Simulation summary

Task: estimate the r2SCAN meta-GGA result for a titanium-on-strontium substitution (Ti_Sr) in strontium tungstate (C2/c, #15) (1 of 4 replaced).
Answer: net spin magnetization integrated over the cell 2 μ_B and largest local spin magnetic moment μ_spin 0.960 μ_B

Q: What does DFT-LDA give for a tellurium-on-iodine substitution (Te_I) (5-fold site) in MgLi2I4 (Cmmm, #65) (1 of 16 replaced)?
A: The net spin magnetization integrated over the cell is 1 μ_B and the largest local spin magnetic moment μ_spin is 0.588 μ_B.